Computed values

[rev-vdW-DF2] reaction Me-amd* → CH3NC(CH3)NCH2* + H* on Ru(10-11), Me-amd: N,N'-dimethylacetamidinate (remark: not checked against measurements): reaction energy for separately adsorbed reactants and products = -0.33 eV
[RPBE//rev-vdW-DF2] loss of one H atom from adsorbed CHOH to the Mo(111) surface, leaving HCO* and H* (remark: not checked against measurements): reaction energy for separately adsorbed reactants and products = -0.84 eV
[rev-vdW-DF2] surface reaction Si(CH3)3(OC(CF3)(CHC(CF3)(O)))(ads) → Si(CH3)2(OC(CF3)(CHC(CF3)(O)))(ads) + CH3(ads) on Ir(111) (remark: not checked against measurements): reaction energy for separately adsorbed reactants and products = -0.79 eV
[rev-vdW-DF2//r2SCAN+rVV10] amorphous SiO2 film surface with an areal OH density of 4.1/nm², reaction MoF6 → MoF5* + F* at a full inhibitor layer of ethanol (bound by EtOH + OH* → C2H5O* + H2O; 3.4 per nm²), less one molecule per cell,, 1.45 nm² of surface per supercell (remark: not checked against measurements; a product has no bond to the surface, and might desorb; one patch of a glass that a learned potential made; the slab has a lower form): reaction energy with the products still adsorbed, referenced to the separated reactants = -0.74 eV